{"formula": "monoclinic Y₂HfTiO₇", "sg": "C2/m", "case": "C2/m order with 100% unlike pairs", "xc": "MACE-MPA-0 (machine-learned potential)", "transverse speed of sound in a polycrystal [km/s]": 2.737, "elastic Debye temperature [K]": 364.2}